First-principles data

C16H10ZnN4O2 [P-1], at 2 GPa by HSE06+D3 -> theoretical smallest direct gap 3.329 eV
Sn2SSe3 [Pmn2_1, #31] by r²SCAN+rVV10 -> lattice constant a 3.789 Å, lattice constant b 6.555 Å, lattice constant c 12.38 Å, density 5.468 g/cm³, mean distance to the nearest neighbour 2.653 Å
C5FeS5 [C2/c] by MGGAC -> theoretical smallest direct gap 2.349 eV
Al3AgHg4 [P4/mmm, #123] by LDA (VWN) -> density of states within about 0.2 eV of the Fermi level 0.363 states/eV per atom
Cr2GaNaO8 [C2/m, #12], +3.6% biaxial strain in the (100) plane, other dimensions held by r²SCAN0 -> theoretical band gap 4.50 eV
Bi2InZr2Hf4 [Amm2, #38] by hybrid DFT (HSE06) -> volume 23.1 Å³/atom
Ba2KO6Br [R-3, #148] by r²SCAN50 -> onset of strong absorption (10 per μm) 8.457 eV, reflectance at 589 nm 6.728 %, refractive index at 589 nm 1.700, extinction coefficient at 589 nm 0.000, refractive index at 193 nm 1.818, extinction coefficient at 193 nm 0.000
Kr [Im-3m, #229] by PBEsol+D3(BJ) -> energy relative to the fcc structure 3.77 meV/atom
Ni5Ir [Cmmm, #65] by BLYP -> density of states within about 0.2 eV of the Fermi level 1.637 states/eV per atom, spin polarisation near the Fermi level -37.30 %, largest spin moment on one atom 0.599 μB
Cu2ScCaGe2 [P-3m1, #164] by MACE-MPA-0 (machine-learned potential) -> elastic constant C44 35.53 GPa, Poisson's ratio (Hill average) 0.228, longitudinal speed of sound in a polycrystal 4.893 km/s, transverse speed of sound in a polycrystal 2.905 km/s, elastic Debye temperature 361.4 K
CdNaI3 [R-3, #148], +2% biaxial strain in the (0001) plane by hybrid DFT (HSE06) -> theoretical smallest direct gap 3.242 eV, hole mass (harmonic mean over directions) 1.551 m_e
Sc5Zr3Mg6 [Amm2, #38], Amm2 order with 62% unlike pairs by MVS -> theoretical band gap 0.00 eV
FeI3 [R-3, #148] by hybrid DFT (HSE06) -> net magnetic moment 1.25 μB/atom
TiAlO3 [Pnma], +4.5% biaxial strain in the (001) plane by DFT-PBEsol -> net magnetic moment 0.20 μB/atom
SnSi3O8 [Cmmm, #65] by DFT-PBEsol -> lattice constant a 6.040 Å, lattice constant b 6.222 Å, lattice constant c 5.673 Å, density 5.156 g/cm³, mean distance to the nearest neighbour 1.809 Å
NiPtCo3Ru5 [P4mm, #99] by DFT (r2SCAN) -> net magnetic moment 0.54 μB/atom
Fe2Si [P4/mmm, #123], spins alternating (110) planes by DFT (r2SCAN) -> volume 10.5 Å³/atom
Ga2Au2TiMg2 [R-3m, #166] by DFT-PBEsol -> theoretical band gap 0.00 eV
ZnO [R3m, #160] by DFT-PBEsol -> mean electron effective mass 0.12 m_e; vs lab value: ZnO (wurtzite, P63mc): electron mass 0.28 m_e (isotropic)
Al3CrZn2O8 [R-3m, #166] by rigid-ion Morse (force field) -> volume 9.6 Å³/atom
Sn4AuPt2 [R-3m, #166], +3% biaxial strain in the (0001) plane by PET-OMat-S (machine-learned potential) -> volume 23.7 Å³/atom
PtW3Nb2 [Cmmm, #65] by SevenNet-l3i5 (machine-learned potential) (remark: without LO-TO splitting) -> highest zone-center phonon frequency 191 cm-1
In3As2Sb [P-3m1] by PET-OMat-S (machine-learned potential) -> volume 25.4 Å³/atom
Li2InAsI6 [R-3] by hybrid DFT (HSE06) -> theoretical smallest direct gap 2.139 eV, hole mass (harmonic mean over directions) 0.327 m_e